Ta4Mn5Al [P4/mmm] by r2SCAN+rVV10 (remark: doubtful: the cell may not be fully relaxed) => mean density of states in a window of roughly ±0.4 eV centred on E_F 0.498 states/eV per atom, spin polarization ratio near the Fermi energy -27.10 %, largest atomic spin magnetic moment 2.283 μB